compound; space group; case; functional; remark; result
trigonal LaCu2P2(10-11); P-3m1, No. 164; 12.1 Å thick film; DFT (r2SCAN); -; WF 4.03 eV
rhombohedral IrPt2Sn4(11-20); R-3m, No. 166; 10.6 Å thick film; HSEsol; -; calculated band gap 0.00 eV
Ba12Sr10CaMg; C2/m; -; PET-OMat-S (machine-learned potential); doubtful: the cell and its end members may not have kept one structure; enthalpy of mixing ΔH_mix from the Immm end members Ba6Sr5Ca and Ba6Sr5Mg 0.287 meV atom⁻¹
rhombohedral Mg2TiIn3S8; R-3m, No. 166; -; vdW-DF2; -; max. atomic spin moment ms 0.785 Bohr magnetons
orthorhombic Ru3Co4Rh; Pmm2, No. 25; -; DFT (r2SCAN); -; enthalpy of formation 0.12 eV/atom
monoclinic TiS3; P21/m, No. 11; Mo_Ti, 1/8 substitution; r2SCAN+D3(BJ); -; "a-axis lattice constant 4.963 angstrom; b-axis lattice constant 3.366 angstrom; unit cell dimension c 8.849 angstrom; mean dopant–neighbour distance over the 8 closest atoms 2.503 angstrom; change in average atomic volume -0.419 %"
In5Al3As8; Cm; Fe substituting for Al (site 2 of 3), 1 in 6; r2SCAN0; -; "calculated largest gap near EF 1.758 eV; calculated energy gap between occupied and unoccupied states 1.758 eV; total spin moment per cell 5 Bohr magnetons; max. atomic spin moment ms 3.933 Bohr magnetons"
Ga8As3Sb5; P1; -; DFT (LDA); -; average DOS within approximately ±0.4 eV of the Fermi level 0.055 states/eV per atom
tetragonal Pt2Au(100); I4/mmm, No. 139; 7.0 Å thick film; DFT-PBEsol; -; "mean nearest-neighbor separation 2.660 angstrom; geometric slab thickness excluding atomic radii 5.797 angstrom; smallest interatomic separation 2.584 angstrom"
monoclinic Au3InSbBi; P21/m, No. 11; -; hybrid DFT (HSE06); -; average DOS within approximately ±0.4 eV of the Fermi level 0.368 states/eV per atom
trigonal HfSTe; P3m1, No. 156; 2D slab, 3-layer-thick film; rVV10; -; WF 4.75 eV
orthorhombic TaW3Mo4(010); Immm, No. 71; 11.2 Å thick film; DFT (r2SCAN); -; WF 4.68 eV
Mn2Ga2Se5; P-3m1; sheet, 1 layer; r2SCAN+rVV10; not the ground state; cleaving energy 0.26 J/m2
rhombohedral Ti3VCN3(11-20); R3m, No. 160; 7.4 Å thick film; DFT (r2SCAN); -; "mean nearest-neighbor separation 1.980 angstrom; geometric slab thickness excluding atomic radii 6.021 angstrom; smallest interatomic separation 1.891 angstrom"
triclinic Ge3Sb2SeTe5; P1, No. 1; -; r2SCAN+rVV10; -; "a-axis lattice constant 4.154 angstrom; b-axis lattice constant 4.156 angstrom; unit cell dimension c 21.27 angstrom"
trigonal LaAuZnAs2; P3m1, No. 156; neutral As_Zn, 45-atom cell, chemical potentials of the pure elements; PET-MAD-S 1.6 (machine-learned potential); -; formation energy 1.79 eV
Pd3Au4Bi; I4/mmm; neutral Au vacancy, 32-atom cell; DFT-PBEsol; -; average DOS within approximately ±0.4 eV of the Fermi level 0.516 states/eV per atom
tetragonal Sr5Ge3; I4/mcm, No. 140; La_Sr (4-fold site), x_La = 5%; TPSS; doubtful: the average over energy may be far from the value at the Fermi level itself, and can even change the other way; average DOS within approximately ±0.4 eV of the Fermi level 0.424 states/eV per atom
Ni2Zn2Ge; P-3m1; -; MACE-MPA-0 (machine-learned potential); -; wavenumber of the lowest-lying optical phonon at the Brillouin zone centre (negative if imaginary) 96.80 cm-1
cubic Ta3Sn; Pm-3n, No. 223; Cr_Ta, 1/24 substitution; DFT (r2SCAN); -; ΔE_sub 0.88 eV
monoclinic ZrSnS3Se; Cm, No. 8; 2D slab, 1-layer slab; rev-vdW-DF2; -; average DOS within approximately ±0.2 eV of the Fermi level 0.177 states/eV per atom
YSc6InN8; R3m; neutral In-on-Sc antisite (site 3 of 6), 48-atom cell, from the pure elements; hybrid DFT (HSE06); doubtful: it includes the strain energy of another functional's geometry; formation energy 4.87 eV
orthorhombic Ba3O(110); Cmme, No. 67; 6.0 Å thick film; PBEsol+D3(BJ); -; average DOS within approximately ±0.2 eV of the Fermi level 1.330 states/eV per atom
monoclinic HfTa4CN3; Cm, No. 8; -; SG4; -; enthalpy of formation -1.04 eV/atom
orthorhombic RhCo5Ni2; Pmmn, No. 59; neutral Co_Ni, 32 atoms per supercell; DFT-PBEsol; -; "average DOS within approximately ±0.4 eV of the Fermi level 1.000 states/eV per atom; spin polarisation near the Fermi level -38.70 %; total spin moment per cell 43.01 Bohr magnetons; max. atomic spin moment ms 1.780 Bohr magnetons"
inverse Heusler Fe2CoGe; -; Cd_Ge, 1/8 substitution; DFT-PBEsol; -; "a-axis lattice constant 5.657 angstrom; mean dopant–neighbour distance over the 8 closest atoms 2.542 angstrom; change in average atomic volume 1.554 %"
orthorhombic ordered Mg0.25Cd0.25Zn0.5Se; Pmm2, No. 25; neutral V_Se (next to 2 Cd and 2 Zn), 32-atom cell, chemical potentials of the pure elements; DFT (r2SCAN); -; formation energy 3.20 eV
Yb2Au2Pb; P4/mbm; As substituting for Pb, 1 in 6; DFT-PBEsol; doubtful; ΔE_sub -0.20 eV
monoclinic Ti6V2CN3; Cm, No. 8; Zr_Ti (site 1 of 6), 1/18 substitution; DFT (r2SCAN); -; average DOS within approximately ±0.4 eV of the Fermi level 0.604 states/eV per atom
tetragonal La2Pd5Si2; P4/mmm, No. 123; neutral Pd_La (12-fold site), 36 atoms per supercell; DFT (r2SCAN); -; average DOS within approximately ±0.4 eV of the Fermi level 0.498 states/eV per atom
monoclinic Mg2Au4Sn; C2/m, No. 12; Ga_Au (next to 8 Au and 6 Mg), 1/24 substitution; DFT-PBEsol; -; average DOS within approximately ±0.4 eV of the Fermi level 0.281 states/eV per atom
orthorhombic Cs2AgCuO4(010); Amm2, No. 38; 10.4 Å thick film; DFT-PBEsol; -; surface energy γ 0.17 J/m2